Computed values

[DFT (LDA)] Sc₂S₂Se (I4̄m2) (remark: doubtful: the gap is so narrow that the bands may be inverted): electron effective mass = 0.22 m0
[GFN1-xTB (tight binding)] W4S7Se (P3m1), +1.8% shear strain between [1-100] and [0001]: electron effective mass = 0.60 m0
[DFT (PBEsol)] lithium zirconium tungsten oxide (Li₂ZrWO₆) (R3) (remark: doubtful): electron effective mass = 1.18 m0
[mBJ] In4P2AsSb (Pm) (remark: doubtful: the gap is so narrow that the bands may be inverted): electron effective mass = 0.05 m0
[SCAN] lithium zinc oxide (Li₆ZnO₄) (P4₂/nmc): electron effective mass = 0.60 m0
[DFT (PBEsol)] scandium gallium aluminum oxide (ScGa₂AlO₆) (R3), under uniaxial strain of -2.4% in the [0001] direction: electron effective mass = 0.38 m0
[SCAN] Al₂B₂N₃P (Pmm2), at p = 0.5 GPa: electron effective mass = 0.45 m0
[PBE+D3(BJ)] cadmium chloride (CdCl₂) (R3̄m): electron effective mass = 0.37 m0
[DFT (PBE)] BaSrTi2O6 (Cmmm), on the lattice of BaSrHf2O6 (remark: doubtful): electron effective mass = 0.68 m0
[PBE+D3] Mg₂GeSiN₄ (P2₁), (010) in-plane biaxial strain of +0.5%: electron effective mass = 0.30 m0
[GLLB-SC] ordered Mg₀.₅Zn₀.₅S₅ (C2/m), same cell size and shape as MgCdS₁₀: electron effective mass = 0.70 m0
[DFT (PBEsol)] ordered Sn₀.₂Si₀.₈C (P3m1), under uniaxial strain of +2% in the [11̄00] direction: electron effective mass = 0.41 m0
[DFT (LDA)] ordered GeS₀.₅Se₀.₅ (Amm2): electron effective mass = 0.25 m0
[DFT (LDA)] Sr2HfTiO6 (Amm2): electron effective mass = 2.01 m0
[LAK] ordered Hf₀.₄Zr₀.₆O₂ (R3̄m), under uniaxial strain of -3% in the [0001] direction: electron effective mass = 1.04 m0
[PBE+D3(BJ)] ordered InSe₀.₂₅S₀.₇₅ (P3̄m1), +2% (0001) biaxial strain, out-of-plane dimension fixed: electron effective mass = 0.10 m0
[r2SCAN+rVV10] lead tin oxide (PbSnO₂) (Cmc2₁), at p = 4.5 GPa: electron effective mass = 0.26 m0
[DFT (PBE)] MgZnPI (P3m1), at p = 8 GPa: electron effective mass = 0.20 m0
[RPBE] gold scandium oxide (AuScO₂) (P6₃/mmc): electron effective mass = 0.63 m0
[revTPSS] Sn₂GeSiO₈ (Pm), (001) in-plane biaxial strain of -1.5%: electron effective mass = 0.25 m0
[r2SCAN+D3(BJ)] W₃MoS₆Te₂ (Pm): electron effective mass = 0.64 m0
[r2SCAN+rVV10] SbSI (Pnma), strained +1.5% in shear between [010] and [100] (remark: doubtful: differences from other cells or methods may come from unequal k-meshes, smearings or other settings): electron effective mass = 0.33 m0
[DFT (LDA)] gallium aluminum nitride (Ga₅AlN₆) (Cm), under uniaxial strain of -1.2% in the [010] direction: electron effective mass = 0.19 m0
[DFT (r2SCAN)] AlSiGeTaO₈ (I4̄m2), +1% (001) biaxial strain, out-of-plane dimension fixed: electron effective mass = 1.13 m0